Simulation summary

crystal  symmetry  system  method  remark  ²⁹Si a_iso [MHz]  b(²⁹Si) (A∥ = a + 2b) [MHz]
diamond cubic silicon  -  defect pair of aluminum at a substitutional site and selenium at a substitutional site (Al_Si–Se_Si), charge 0, spin 1/2, about C3v symmetry, nucleus: Si with 3 Si at 2.34 Å and 1 Se at 2.50 Å, with the most spin, mean of 3 alike  DD-PBE0 on HSE06 geometries  probably depends on the cell's size; the isotropic part lacks core polarization  -24.2  -12.1
4H-silicon carbide  No. 186  defect pair of a magnesium-on-silicon substitution and a titanium-on-silicon substitution (Mg_Si–Ti_Si), 4H polytype, charge -1, spin 1/2, on the quasi-cubic site of Si and the quasi-cubic site of Si, about C1 symmetry, nucleus: Si with 4 C at 1.85 to 1.88 Å, 1.85 Å from the atom with the most spin  PBEsol on HSE06 geometries  the isotropic part lacks core polarization  17.5  0.37